With GGA-PBEsol, we obtain for triclinic ordered Hf0.25Zr0.75O2 in P1, No. 1 (remark: doubtful) an electron effective mass of 1.86 m_e.